Relaxed structures from a DFT study of these cases:
- an O vacancy with added H near the interface of HfO2/SiO2 on Si(001) (model 2)
- an O vacancy near the interface of HfO2/SiO2 on Si(001) (model 2)

They can include metastable forms and reference structures, such as a clean host or a free molecule. Learned potentials proposed many of the starting structures, and made any amorphous part.

A periodic cell (H5Hf33O129Si122, charge +1), relaxed in r2SCAN:
289
Lattice="10.8885 0 0 0 10.8885 0 -0.2638 -0.329 39.0348" pbc="T T T"
O 7.834 7.936 0.194
O 2.542 2.524 0.347
O 2.605 8.015 0.253
Si 7.241 1.566 0.626
Si 1.524 6.83 0.585
Si 8.909 9.122 0.559
Si 1.464 1.357 0.722
Si 8.844 3.379 0.729
Si 6.742 6.82 0.704
Si 3.715 9.126 0.744
Si 3.646 3.649 0.759
Si 10.641 7.946 1.734
Si 5.331 2.445 1.842
Si 10.637 2.446 1.945
Si 7.9 5.168 1.933
Si 2.495 5.238 2.036
Si 2.53 10.655 2.042
Si 7.947 10.688 2.035
Si 5.231 7.956 2.081
Si 9.325 6.566 3.213
Si 3.946 1.135 3.309
Si 6.541 3.841 3.322
Si 1.07 3.866 3.318
Si 1.067 9.264 3.262
Si 9.367 1.074 3.386
Si 3.871 6.553 3.397
Si 6.55 9.361 3.401
Si 2.497 2.489 4.628
Si 7.948 7.914 4.634
Si 7.929 2.467 4.66
Si 5.191 5.159 4.729
Si 10.611 5.219 4.675
Si 2.438 7.921 4.66
Si 10.668 10.585 4.73
Si 5.18 10.67 4.763
Si 1.147 1.108 6.016
Si 9.253 3.84 6.036
Si 1.092 6.56 6.037
Si 6.568 6.551 6.022
Si 6.562 1.141 6.068
Si 3.804 3.821 6.072
Si 9.267 9.247 6.069
Si 3.782 9.277 6.052
Si 5.178 2.469 7.432
Si 10.627 2.451 7.362
Si 2.431 5.194 7.407
Si 7.883 5.178 7.409
Si 5.162 7.893 7.373
Si 10.618 7.882 7.426
Si 2.439 10.633 7.425
Si 7.882 10.624 7.406
Si 9.25 1.1 8.744
Si 1.059 3.822 8.747
Si 3.813 1.089 8.772
Si 6.523 3.834 8.805
Si 9.23 6.528 8.774
Si 3.795 6.553 8.769
Si 1.063 9.267 8.784
Si 6.5 9.253 8.752
Si 7.898 2.442 10.14
Si 2.428 2.46 10.083
Si 10.55 5.136 10.124
Si 5.143 5.202 10.15
Si 2.433 7.915 10.146
Si 7.858 7.897 10.115
Si 5.133 10.583 10.133
Si 10.526 10.58 10.126
Si 1.026 1.082 11.375
Si 0.995 6.545 11.428
Si 6.54 1.018 11.456
Si 3.775 3.808 11.465
Si 6.506 6.581 11.512
Si 9.214 3.804 11.562
Si 9.154 9.232 11.55
Si 3.784 9.26 11.561
Si 5.187 2.394 12.74
Si 2.35 5.2 12.745
Si 10.606 2.35 12.824
Si 2.308 10.652 12.787
Si 7.807 5.202 12.899
Si 10.518 7.838 12.868
Si 5.195 7.928 12.95
Si 7.77 10.552 12.969
Si 3.713 1.142 14.059
Si 1.056 3.783 14.116
Si 3.739 6.509 14.108
Si 9.22 1.013 14.222
Si 6.432 3.771 14.181
Si 0.956 9.271 14.163
Si 9.155 6.53 14.346
Si 6.416 9.279 14.559
Si 2.928 2.997 15.296
Si 4.616 4.724 15.335
Si 8.066 2.635 15.439
Si 10.324 4.803 15.432
Si 2.56 8.089 15.358
Si 10.284 10.307 15.611
Si 4.57 10.493 15.608
O 9.171 3.749 15.912
Si 8.067 8.046 15.873
O 3.576 9.233 15.976
O 9.197 9.189 16.23
O 1.852 7.311 16.599
H 0.047 0.026 16.801
O 7.496 1.966 16.825
H 4.902 5.09 16.752
O 0.229 5.175 16.807
O 2.799 2.528 16.895
O 4.594 0.509 17.005
O 7.615 7.324 17.385
Si 1.039 6.322 17.543
Si 3.974 1.841 17.742
O 5.31 2.738 17.986
Si 6.73 1.909 18.25
O -0.071 7.233 18.303
O 2.092 5.588 18.557
Si 7.393 7.492 18.97
O 3.517 7.724 18.997
O 3.324 1.596 19.233
O 6.104 8.373 19.278
O 4.308 10.17 19.355
O 9.405 2.347 19.522
H 8.628 1.768 19.558
Si 3.042 6.304 19.627
Si 10.392 7.791 19.729
O 8.729 8.128 19.67
Si 4.598 8.658 19.758
O 4.426 5.534 19.993
O 7.08 6.208 20.197
Si 3.72 0.45 20.264
O 0.576 8.776 20.353
O 0.192 3.926 20.725
O 10.175 6.523 20.76
Si 10.152 2.598 20.933
Si 5.697 5.439 20.972
O 2.145 6.574 20.968
O 2.449 -0.134 21.129
O 0.194 1.275 21.254
O 6.004 3.91 21.342
O 4.255 8.491 21.336
O 4.801 0.875 21.391
O 7.208 10.528 21.59
Hf 2.071 8.567 21.772
Hf 8.49 6.8 21.859
Hf 0.566 5.38 22.008
Si 1.315 0.597 22.149
O 9.084 2.685 22.173
O 9.361 8.662 22.257
Si 5.916 0.278 22.378
O 5.528 6.095 22.466
O 7.053 8.133 22.612
Si 7.985 9.498 22.591
O 0.881 10.058 22.816
O 9.358 5.521 22.976
O 0.769 7.431 23.086
O 2.026 1.589 23.159
O 0.265 3.837 23.228
O 2.321 5.17 23.246
O 6.381 1.56 23.282
Hf 5.731 3.483 23.281
O 3.137 8.284 23.54
Hf 5.158 7.857 23.623
O 5.581 10.096 23.578
O 8.433 10.26 23.936
Hf 9.339 3.478 23.983
O 4.033 3.098 24.233
Hf 1.921 3.306 24.195
O 7.292 4.076 24.231
Hf 10.56 8.98 24.167
Hf 2.197 6.705 24.592
O 9.109 7.86 25.036
O 4.117 6.606 25.118
Hf 6.914 0.461 25.17
O 8.461 1.988 25.251
O 0.094 2.521 25.289
O 6.365 7.631 25.281
O 0.89 5.368 25.476
O 0.277 10.394 25.492
O 0.828 7.959 25.683
O 9.264 4.618 25.866
O 6.03 2 26.033
O 5.412 4.434 26.131
O 2.302 3.411 26.164
Hf 10.143 6.454 26.188
Hf 9.99 0.973 26.317
Hf 4.176 2.795 26.446
Hf 7.348 3.699 26.409
O 5.907 10.112 26.385
Hf 7.64 8.652 26.533
O 8.398 10.57 26.462
Hf 5.361 6.354 26.803
Hf 0.431 3.809 27.06
O 3.537 0.964 27.194
O 3.258 8.792 27.268
Hf 1.388 9.578 27.258
O 7.161 5.377 27.535
O 9.134 7.675 27.534
O 9.86 2.484 27.705
O 0.17 0.177 27.931
O -0.057 5.628 27.924
O 6.367 7.859 27.887
Hf 4.683 10.142 28.102
O 3.954 6.184 28.219
O 7.314 2.864 28.27
O 4.006 3.425 28.362
O 1.278 2.773 28.524
O 0.896 8.128 28.531
O 6.617 10.145 29.053
O 2.457 10.293 29.137
Hf 2.982 1.773 29.152
Hf 2.869 7.678 29.258
O 4.768 0.853 29.413
Hf 10.045 7.219 29.359
Hf 10.595 1.486 29.478
Hf 7.302 4.561 29.522
O 8.725 0.82 29.617
Hf 6.731 1.332 29.569
O 4.547 8.662 29.663
O 8.984 5.547 29.804
Hf 4.226 4.712 30.023
O 6.019 6.046 29.969
Hf 6.48 8.146 29.962
O 8.617 8.456 30.145
O 5.797 3.222 30.267
O 1.551 1.308 30.509
O 2.813 6.023 30.499
O 3.029 3.224 30.834
O 10.589 10.5 30.792
O -0.044 6.524 31.048
O 10.587 2.922 31.058
O 1.992 8.282 31.061
Hf 1.717 10.252 31.185
Hf 8.613 10.37 31.259
O 7.976 3.845 31.356
O 7.148 1.155 31.506
Hf 9.804 4.795 31.61
O 6.817 9.32 31.666
Hf 1.479 2.767 32.044
O 3.471 10.499 32.027
O 5.046 4.756 32.129
Hf 6.269 2.903 32.328
Hf 1.673 6.599 32.265
O 0.927 4.646 32.491
O 5.536 7.437 32.476
O 1.19 0.749 32.894
O 4.851 1.634 32.937
Si 4.873 6.054 33.118
Si 6.256 8.775 33.101
O 8.933 10.383 33.227
Si 4.273 0.182 33.299
O 9.051 5.448 33.29
O 3.32 6.337 33.339
O 0.679 7.647 33.607
O 5.324 9.911 33.764
O 7.486 8.439 34.1
O 6.682 3.408 34.17
Si 1.706 0.931 34.422
O 1.61 2.629 34.375
O 3.207 0.386 34.547
O 5.729 5.852 34.459
Si 8.607 9.552 34.586
Si 9.279 5.19 34.862
O 10.203 3.837 34.972
Si 0.101 7.678 35.104
Si 6.457 4.611 35.207
O 9.971 8.936 35.22
Si 0.803 3.569 35.524
O 10.096 6.397 35.518
O 0.772 0.397 35.61
O 1.639 4.905 35.747
O 7.925 5.045 35.727
O 7.894 10.366 35.804
O 1.373 7.561 36.133
O 5.473 4.276 36.44
O 0.703 2.646 36.845
Si 1.91 6.156 36.766
Si 0.206 1.1 36.975
O 3.521 6.149 36.976
O 9.495 1.039 37.071
Si 8.311 -0.054 37.296
Si 4.642 5.114 37.544
O 7.068 0.645 38.092
O 1.066 5.833 38.129
O 8.913 9.602 38.186
O 0.806 0.397 38.29
H 8.946 3.442 38.375
O 3.884 3.991 38.407
O 5.704 5.955 38.415
H 4.085 9.4 38.577

A periodic cell (H5Hf33O129Si122, charge +1), relaxed in r2SCAN:
289
Lattice="10.8885 0 0 0 10.8885 0 -0.2638 -0.329 39.0348" pbc="T T T"
O 2.744 8.046 0.243
O 7.952 7.968 0.185
O 2.664 2.559 0.338
Si 9.022 9.16 0.547
Si 7.351 1.612 0.632
Si 1.65 6.875 0.582
Si 1.573 1.409 0.728
Si 8.972 3.422 0.714
Si 6.84 6.864 0.669
Si 3.846 9.17 0.726
Si 3.745 3.695 0.784
Si 10.777 8.005 1.724
Si 5.462 2.507 1.847
Si 8.027 5.221 1.902
Si 10.771 2.515 1.952
Si 2.672 10.709 2.026
Si 8.093 10.741 2.033
Si 2.618 5.294 2.056
Si 5.368 8.015 2.072
Si 9.463 6.62 3.193
Si 4.092 1.185 3.304
Si 1.208 3.924 3.336
Si 6.695 3.899 3.316
Si 1.221 9.32 3.252
Si 9.52 1.129 3.382
Si 4.023 6.61 3.393
Si 6.701 9.416 3.392
Si 2.664 2.556 4.629
Si 8.115 7.985 4.624
Si 8.098 2.534 4.655
Si 5.365 5.233 4.722
Si 10.763 5.295 4.675
Si 2.605 7.99 4.654
Si 10.845 10.658 4.719
Si 5.349 10.736 4.757
Si 1.329 1.172 6.016
Si 9.43 3.906 6.036
Si 1.268 6.63 6.031
Si 6.749 6.624 6.015
Si 3.964 9.34 6.047
Si 6.745 1.203 6.061
Si 3.99 3.892 6.064
Si 9.452 9.32 6.053
Si 10.831 2.534 7.361
Si 5.384 2.553 7.419
Si 2.629 5.276 7.399
Si 8.081 5.267 7.401
Si 5.356 7.969 7.374
Si 10.815 7.972 7.414
Si 2.639 10.708 7.42
Si 8.09 10.704 7.401
Si 4.026 1.172 8.749
Si 9.464 1.187 8.745
Si 1.278 3.901 8.747
Si 6.724 9.32 8.74
Si 6.734 3.926 8.792
Si 3.998 6.626 8.775
Si 9.447 6.613 8.761
Si 1.276 9.341 8.782
Si 2.672 2.552 10.079
Si 8.147 2.581 10.129
Si 10.79 5.245 10.113
Si 8.083 7.963 10.117
Si 5.377 10.686 10.09
Si 10.767 10.677 10.119
Si 5.356 5.272 10.152
Si 2.645 7.994 10.158
Si 1.276 1.186 11.37
Si 6.773 1.162 11.391
Si 4.016 3.88 11.499
Si 1.234 6.604 11.473
Si 6.744 6.617 11.514
Si 9.406 9.312 11.517
Si 4.041 9.362 11.505
Si 9.481 3.942 11.573
Si 2.61 10.768 12.748
Si 0.036 2.528 12.817
Si 5.456 2.48 12.775
Si 2.602 5.252 12.813
Si 8.052 10.731 12.837
Si 10.74 7.918 12.884
Si 5.437 8.018 12.878
Si 8.056 5.278 12.965
Si 3.977 1.238 14.104
Si 9.515 1.175 14.106
Si 4.022 6.603 14.102
Si 1.286 9.353 14.065
Si 1.362 3.846 14.28
Si 6.736 3.779 14.277
Si 6.683 9.476 14.324
Si 9.346 6.671 14.423
Si 4.967 4.88 15.344
Si 2.817 8.161 15.338
Si 3.401 3.099 15.44
Si 10.717 10.559 15.413
Si 10.512 4.886 15.46
Si 4.885 10.514 15.54
Si 8.383 2.59 15.572
Si 8.319 8.526 15.725
O 3.879 9.273 15.913
O 9.418 3.787 15.999
O 9.594 9.507 16.023
H 0.486 0.316 16.587
O 2.051 7.48 16.609
H 5.255 5.229 16.766
O 0.388 5.332 16.819
O 5.094 0.321 17.029
O 8.046 1.725 16.953
O 3.853 2.664 16.999
O 7.625 8.558 17.265
Si 1.17 6.513 17.521
Si 4.653 1.618 17.924
O -0.001 7.446 18.182
Si 7.597 1.294 18.452
Si 7.501 9.544 18.548
O 2.15 5.743 18.558
O 6.094 1.925 18.668
O 4.084 7.42 19.128
O 3.572 1.477 19.157
O 9.091 9.161 19.367
O 4.126 9.956 19.454
O 8.653 1.834 19.575
Si 10.404 7.977 19.596
O 6.429 8.782 19.556
Si 3.116 6.256 19.73
Si 4.838 8.596 19.942
H 9.375 9.905 19.934
Si 3.623 0.345 20.279
O 4.119 5.154 20.321
O 0.576 8.872 20.323
O 9.813 6.728 20.469
O 10.387 3.808 20.564
Si 9.619 2.374 20.827
O 6.715 5.905 20.777
O 2.048 6.696 20.901
O 2.225 -0.094 21.016
O 10.717 1.134 21.019
Si 5.39 5.152 21.322
O 4.584 0.719 21.508
O 4.338 8.412 21.492
O 5.61 3.612 21.708
Hf 8.209 6.75 21.746
O 6.996 10.527 21.732
Hf 0.201 5.248 21.838
Hf 1.967 8.565 21.786
Si 1.009 0.576 21.976
O 8.75 2.437 22.198
O 9.085 8.699 22.156
Si 5.706 0.278 22.54
O 6.838 8.011 22.714
Si 7.717 9.416 22.688
O 0.656 10.054 22.738
O 9.209 5.482 22.792
O 5.072 5.796 22.838
O 1.647 1.635 22.957
O 0.556 7.41 22.965
O -0.021 3.725 23.055
O 1.991 5.075 23.087
O 6.1 1.543 23.478
O 2.923 8.254 23.566
Hf 5.411 3.555 23.651
Hf 4.923 7.742 23.669
O 5.444 10.039 23.715
Hf 9.112 3.318 23.954
O 8.23 10.127 24.043
Hf 1.617 3.256 24.148
Hf 10.348 8.911 24.088
O 3.668 2.834 24.311
O 7.216 4.017 24.286
Hf 1.935 6.6 24.476
O 8.932 7.751 24.989
Hf 6.7 0.384 25.246
O -0.128 2.432 25.215
O 3.799 6.548 25.177
O 8.269 1.87 25.283
O 0.647 5.233 25.329
O 6.138 7.516 25.323
O 0.096 10.277 25.461
O 0.641 7.843 25.615
O 5.214 4.349 25.864
O 9.102 4.498 25.922
O 5.83 1.936 26.147
Hf 9.966 6.36 26.134
O 2.048 3.364 26.161
Hf 9.81 0.846 26.309
Hf 3.903 2.675 26.435
Hf 7.17 3.602 26.415
Hf 7.455 8.548 26.532
O 5.725 10.017 26.46
O 8.221 10.47 26.543
Hf 5.146 6.256 26.773
Hf 0.227 3.724 27.048
O 3.287 0.88 27.179
Hf 1.246 9.493 27.215
O 3.105 8.702 27.294
O 6.842 5.235 27.534
O 8.938 7.53 27.503
O 9.719 2.35 27.69
O 0.047 0.082 27.91
O -0.143 5.577 27.863
O 6.197 7.752 27.894
O 3.799 6.085 28.24
Hf 4.516 10.047 28.161
O 7.233 2.789 28.303
O 3.851 3.364 28.334
O 1.106 2.706 28.537
O 0.737 8.071 28.504
O 6.448 10.052 29.111
Hf 2.815 1.706 29.151
Hf 2.711 7.59 29.245
O 2.341 10.229 29.158
Hf 9.909 7.13 29.321
O 4.628 0.82 29.362
Hf 10.462 1.388 29.47
Hf 7.162 4.477 29.538
O 8.593 0.714 29.602
Hf 6.6 1.253 29.564
O 8.882 5.422 29.734
O 4.392 8.555 29.686
Hf 4.092 4.64 30.01
O 5.887 5.97 29.997
Hf 6.34 8.06 29.974
O 8.486 8.362 30.114
O 5.662 3.145 30.266
O 1.413 1.228 30.521
O 2.68 5.942 30.504
O 2.897 3.148 30.821
O 10.471 10.418 30.786
O -0.172 6.445 31.012
O 1.846 8.204 31.041
O 10.45 2.834 31.059
Hf 1.601 10.173 31.194
Hf 8.493 10.286 31.245
O 7.84 3.806 31.376
O 7.032 1.09 31.496
Hf 9.692 4.717 31.58
O 6.73 9.225 31.686
Hf 1.353 2.694 32.038
O 3.362 10.407 32.033
O 4.919 4.676 32.138
Hf 1.555 6.522 32.249
Hf 6.149 2.837 32.331
O 0.808 4.576 32.473
O 5.448 7.362 32.501
O 1.095 0.693 32.913
O 4.743 1.554 32.923
Si 4.763 5.98 33.121
Si 6.174 8.699 33.128
O 8.842 10.323 33.211
Si 4.177 0.099 33.293
O 9.005 5.394 33.279
O 3.209 6.281 33.326
O 0.592 7.613 33.581
O 5.232 9.839 33.769
O 7.402 8.403 34.146
O 6.595 3.335 34.171
Si 1.643 0.892 34.428
O 1.57 2.593 34.364
O 5.632 5.773 34.455
O 3.13 0.317 34.551
Si 8.544 9.518 34.589
Si 9.249 5.152 34.849
O 10.189 3.814 34.985
Si 0.05 7.648 35.09
Si 6.411 4.556 35.193
O 9.915 8.901 35.211
Si 0.798 3.56 35.519
O 10.055 6.363 35.515
O 0.732 0.38 35.642
O 1.638 4.895 35.737
O 7.884 5 35.688
O 7.889 10.376 35.812
O 1.347 7.541 36.093
O 5.487 4.26 36.479
Si 1.938 6.16 36.734
O 0.728 2.654 36.853
O 3.554 6.172 36.917
Si 0.215 1.118 37.004
O 9.504 1.073 37.089
Si 8.337 -0.039 37.292
Si 4.686 5.175 37.54
O 7.107 0.656 38.112
O 1.152 5.867 38.137
O 8.986 9.628 38.163
O 0.843 0.442 38.321
H 9.086 3.482 38.364
O 5.761 6.044 38.379
O 3.934 4.097 38.454
H 4.214 9.433 38.554

A periodic cell (H5Hf33O129Si122, charge +1), relaxed in r2SCAN:
289
Lattice="10.8885 0 0 0 10.8885 0 -0.2638 -0.329 39.0348" pbc="T T T"
O 7.945 7.975 0.189
O 2.733 8.057 0.249
O 2.658 2.565 0.344
Si 9.015 9.168 0.543
Si 7.346 1.619 0.624
Si 1.643 6.88 0.575
Si 1.565 1.413 0.719
Si 8.964 3.43 0.707
Si 6.831 6.87 0.666
Si 3.838 9.179 0.724
Si 3.739 3.703 0.78
Si 10.768 8.011 1.719
Si 5.454 2.513 1.841
Si 10.761 2.521 1.943
Si 8.018 5.227 1.899
Si 2.662 10.716 2.024
Si 8.083 10.749 2.028
Si 2.609 5.301 2.052
Si 5.359 8.023 2.068
Si 9.453 6.627 3.189
Si 1.209 9.325 3.247
Si 4.082 1.193 3.299
Si 1.197 3.93 3.329
Si 6.685 3.904 3.311
Si 9.509 1.138 3.375
Si 4.012 6.618 3.388
Si 6.689 9.424 3.387
Si 8.087 2.539 4.649
Si 2.652 2.562 4.623
Si 2.593 7.995 4.648
Si 8.102 7.992 4.618
Si 5.353 5.239 4.715
Si 10.751 5.301 4.67
Si 10.831 10.665 4.711
Si 5.336 10.741 4.753
Si 1.314 1.178 6.008
Si 9.416 3.912 6.03
Si 1.256 6.637 6.026
Si 6.735 6.631 6.008
Si 3.949 9.346 6.042
Si 9.437 9.33 6.046
Si 6.733 1.209 6.054
Si 3.976 3.9 6.058
Si 10.815 2.538 7.354
Si 5.371 2.559 7.409
Si 2.615 5.281 7.395
Si 8.065 5.274 7.392
Si 5.339 7.972 7.368
Si 10.8 7.982 7.404
Si 2.622 10.713 7.412
Si 8.073 10.71 7.398
Si 4.01 1.179 8.736
Si 9.446 1.195 8.741
Si 1.262 3.904 8.739
Si 9.432 6.621 8.746
Si 6.703 9.323 8.735
Si 6.717 3.934 8.783
Si 3.981 6.632 8.773
Si 1.257 9.348 8.775
Si 2.658 2.554 10.07
Si 8.13 2.595 10.123
Si 5.338 5.273 10.15
Si 10.775 5.258 10.098
Si 8.065 7.962 10.106
Si 5.352 10.69 10.08
Si 10.747 10.683 10.114
Si 2.622 7.999 10.152
Si 1.262 1.19 11.361
Si 6.75 1.171 11.371
Si 3.992 3.883 11.498
Si 1.216 6.604 11.47
Si 6.726 6.619 11.509
Si 9.387 9.308 11.506
Si 4.01 9.371 11.499
Si 9.464 3.969 11.562
Si 5.422 2.465 12.765
Si 0.046 2.576 12.786
Si 2.581 5.255 12.819
Si 8.017 10.726 12.807
Si 2.575 10.768 12.757
Si 10.711 7.908 12.88
Si 5.409 8.021 12.855
Si 8.053 5.304 12.98
Si 9.53 1.177 14.013
Si 3.947 1.233 14.111
Si 4.006 6.613 14.093
Si 1.261 9.321 14.068
Si 6.685 3.796 14.252
Si 1.345 3.861 14.307
Si 6.643 9.477 14.294
Si 9.334 6.701 14.467
Si 8.389 2.612 15.444
Si 4.943 4.901 15.352
Si 2.789 8.136 15.361
Si 10.709 10.581 15.372
Si 3.402 3.102 15.451
Si 10.493 4.895 15.504
Si 4.855 10.498 15.538
Si 8.258 8.582 15.741
O 3.839 9.267 15.919
O 9.387 3.762 16.01
O 9.45 9.702 16.035
H 0.475 0.373 16.525
H 8.576 0.6 16.582
O 2.019 7.408 16.59
H 5.26 5.251 16.765
O 8.179 1.438 16.907
O 0.346 5.303 16.873
O 5.109 0.312 17.004
O 3.92 2.669 16.984
O 7.514 8.616 17.223
Si 1.146 6.49 17.576
Si 4.709 1.611 17.911
O 0.015 7.439 18.228
Si 7.631 1.116 18.615
O 6.198 1.915 18.574
O 2.156 5.695 18.563
Si 7.599 9.376 18.678
O 4.013 7.435 19.106
O 3.654 1.503 19.155
O 8.979 8.883 19.378
O 4.119 9.972 19.419
O 8.699 1.858 19.571
Si 10.342 8.015 19.628
O 6.378 8.732 19.572
Si 3.111 6.234 19.74
Si 4.791 8.595 19.921
Si 3.644 0.354 20.271
O 4.172 5.17 20.294
O 0.607 8.844 20.323
O 9.903 6.697 20.544
O 10.406 3.834 20.553
Si 9.662 2.399 20.85
O 6.772 5.88 20.779
O 2.049 6.64 20.921
O 2.243 -0.064 20.998
O -0.116 1.193 21.05
Si 5.43 5.155 21.316
O 4.623 0.716 21.485
O 4.288 8.42 21.467
O 5.621 3.609 21.699
O 7.021 10.529 21.731
Hf 0.236 5.272 21.835
Hf 8.258 6.742 21.755
Hf 1.964 8.553 21.771
Si 1.043 0.585 21.99
O 8.757 2.463 22.195
O 9.124 8.677 22.221
Si 5.725 0.27 22.539
O 6.846 8.016 22.68
Si 7.742 9.412 22.682
O 0.689 10.055 22.738
O 9.232 5.471 22.831
O 5.096 5.802 22.825
O 1.698 1.615 22.993
O 0.015 3.712 23.033
O 0.578 7.403 22.982
O 2.024 5.077 23.112
O 6.107 1.54 23.476
Hf 5.431 3.562 23.644
O 2.94 8.244 23.568
Hf 4.94 7.753 23.662
O 5.438 10.033 23.703
Hf 9.142 3.351 23.947
Hf 1.639 3.257 24.148
Hf 10.373 8.909 24.081
O 8.211 10.125 24.055
O 3.695 2.846 24.318
O 7.23 4.023 24.286
Hf 1.962 6.604 24.487
O 8.951 7.763 25
Hf 6.717 0.397 25.243
O -0.11 2.45 25.216
O 3.827 6.551 25.183
O 8.288 1.885 25.276
O 0.654 5.242 25.335
O 6.159 7.526 25.313
O 0.108 10.288 25.455
O 0.662 7.853 25.63
O 5.237 4.36 25.87
O 9.115 4.508 25.927
Hf 9.981 6.368 26.137
O 5.851 1.947 26.154
O 2.068 3.378 26.164
Hf 9.826 0.859 26.301
Hf 3.927 2.697 26.434
Hf 7.191 3.609 26.413
Hf 7.485 8.563 26.511
O 5.74 10.029 26.454
O 8.237 10.489 26.548
Hf 5.171 6.27 26.771
Hf 0.243 3.735 27.044
O 3.316 0.9 27.189
Hf 1.249 9.49 27.202
O 3.117 8.723 27.289
O 6.864 5.244 27.538
O 8.955 7.544 27.508
O 9.735 2.358 27.689
O 0.062 0.087 27.907
O -0.132 5.586 27.869
O 6.227 7.766 27.88
O 3.822 6.11 28.244
Hf 4.528 10.07 28.151
O 7.25 2.8 28.309
O 3.868 3.388 28.338
O 1.122 2.716 28.534
O 0.755 8.076 28.509
O 6.468 10.073 29.104
Hf 2.837 1.731 29.151
Hf 2.731 7.616 29.247
O 2.355 10.227 29.166
Hf 9.928 7.137 29.317
O 4.641 0.832 29.375
Hf 10.481 1.397 29.462
Hf 7.176 4.491 29.536
O 8.609 0.732 29.615
Hf 6.614 1.267 29.566
O 8.895 5.433 29.74
O 4.418 8.575 29.678
Hf 6.367 8.081 29.947
Hf 4.11 4.666 30.009
O 5.908 5.991 30
O 8.511 8.382 30.109
O 5.673 3.164 30.268
O 1.433 1.244 30.517
O 2.696 5.962 30.508
O 2.909 3.173 30.82
O 10.489 10.43 30.789
O -0.162 6.455 31.019
O 1.862 8.215 31.049
O 10.468 2.85 31.052
Hf 1.62 10.184 31.183
Hf 8.511 10.292 31.24
O 7.853 3.814 31.38
O 7.033 1.1 31.502
Hf 9.702 4.725 31.581
O 6.748 9.218 31.684
Hf 1.368 2.708 32.031
O 3.375 10.418 32.038
O 4.933 4.696 32.143
Hf 1.564 6.531 32.248
Hf 6.157 2.851 32.328
O 0.815 4.585 32.481
O 5.428 7.383 32.536
O 1.108 0.71 32.91
O 4.736 1.583 32.926
Si 4.76 5.99 33.137
Si 6.178 8.714 33.127
O 8.856 10.331 33.211
Si 4.187 0.121 33.293
O 9.011 5.401 33.285
O 3.203 6.27 33.348
O 0.595 7.618 33.584
O 5.259 9.875 33.767
O 6.606 3.338 34.176
O 7.405 8.414 34.15
Si 1.653 0.902 34.423
O 1.579 2.602 34.373
O 5.628 5.773 34.472
O 3.139 0.327 34.556
Si 8.55 9.524 34.583
Si 9.252 5.158 34.853
O 10.19 3.818 34.997
Si 0.05 7.653 35.089
Si 6.418 4.557 35.195
O 9.915 8.906 35.22
Si 0.802 3.564 35.519
O 10.061 6.367 35.524
O 0.736 0.389 35.636
O 1.642 4.898 35.743
O 7.888 5.006 35.697
O 7.895 10.387 35.809
O 1.347 7.55 36.099
O 5.496 4.258 36.489
Si 1.937 6.167 36.728
O 0.732 2.661 36.859
O 3.553 6.179 36.923
Si 0.22 1.124 36.995
O 9.508 1.082 37.1
Si 8.339 -0.03 37.285
Si 4.685 5.178 37.533
O 7.107 0.663 38.109
O 1.151 5.872 38.137
O 8.981 9.637 38.166
O 0.844 0.444 38.316
H 9.078 3.494 38.359
O 5.753 6.049 38.383
O 3.931 4.104 38.455
H 4.205 9.445 38.553
